First-principles data

- BaSrCdCl6 (space group No. 44): r²SCAN (remark: without LO-TO splitting) top optical phonon 224 cm⁻¹
- AgHfPd2 (space group No. 123): HSE06 density of states within about 0.2 eV of the Fermi level 0.257 states/eV per atom, mean Fermi velocity 8.215 10⁵ m/s
- Ta2Mn (space group No. 140): GGA-PBEsol longitudinal speed of sound in a polycrystal 4.357 km/s, transverse speed of sound in a polycrystal 1.736 km/s, elastic Debye temperature 234.8 K
- Zr2Ir3In2 (space group No. 166): r²SCAN+SOC density of states within about 0.2 eV of the Fermi level 0.285 states/eV per atom
- RuNiPt2 (space group No. 225), on the lattice of RuNiAl2: PET-OMat-S (machine-learned potential) elastic constant C11 232.1 GPa, elastic constant C12 478.6 GPa, elastic constant C44 191.4 GPa
- HfNbV2C4 (space group No. 10), on the lattice of HfNbTi2C4: r²SCAN mean distance to the nearest neighbour 2.194 Å, mean distance from the V site to its 6 nearest neighbours 2.177 Å
- GaN (gallium nitride) (space group No. 136): PET-OMat-S (machine-learned potential) mean lattice thermal conductivity at 300 K 126.5 W/(m K), lattice thermal conductivity across the c axis at 300 K 111.7 W/(m K), lattice thermal conductivity along the c axis at 300 K 156.0 W/(m K), mean lattice thermal conductivity at 300 K with a single isotope of each element 136.2 W/(m K) [observed: GaN (P63mc): thermal conductivity 2 W/(cm K) (300 K), thermal conductivity 2 W/(cm K) (single crystal, 1e+18 carriers per cm³, in the basal plane, 298 K, n-type, laser flash), thermal conductivity 200 W/(m K) (along c)]
- Li2SrBr4 (space group No. 12): MN15-L hole mass (harmonic mean over directions) 1.405 m_e
- Y3Co2Ga (space group P4/mmm), -0.75% biaxial strain in the (001) plane: AM05 density of states within about 0.2 eV of the Fermi level 0.613 states/eV per atom, spin polarisation near the Fermi level 10.37 %, largest spin moment on one atom 0.649 μB
- MoAu (space group No. 11): optB88-vdW (remark: doubtful) density of states within about 0.2 eV of the Fermi level 0.540 states/eV per atom
- Pd2In3 (space group No. 164), -1.2% uniaxial strain along [0001]: MACE-MPA-0 (machine-learned potential) lowest optical phonon at the zone centre (negative if imaginary) 77.89 cm⁻¹
- calcite-type indium borate (space group No. 167): GGA-PBEsol energy of formation -2.1 eV per atom